Computed values

Q: What does HSE06 give for the Fe–P complex (Fe_Ga–P_N) in wurtzite gallium nitride (P6₃mc) (charge -1, spin 2, about Cs symmetry)?
A: The summed spin population Σρ(Fe) is 3.54 electrons, the summed spin population Σρ(Ga) is 0.10 electrons, the summed spin population Σρ(N) is 0.30 electrons and the summed spin population Σρ(P) is 0.06 electrons.